Zr$_{3}$GaFe$_{2}$Mn$_{2}$Y$_{4}$Ca$_{4}$O$_{24}$(010) (Cc, monoclinic) by r2SCAN meta-GGA → surface energy 1.34 J m⁻²
Nb$_{3}$As (P4$_{2}$/n, tetragonal) by PBEsol+DMFT at 600 K with a fixed double counting, paramagnetic → DMFT spectral gap in the paramagnetic state 0.0 eV, correlation-induced mass enhancement calculated with DMFT 1.10, Sommerfeld coefficient γ per formula unit from DMFT 6.9 mJ/(mol K²), largest instantaneous local magnetic moment along one axis from DMFT 1.74 μB, largest long-lived local moment of the paramagnet along a single axis from dynamical mean-field theory 0.10 μB [measured: band gap 0 eV (Ti3P type, a metal, no gap)]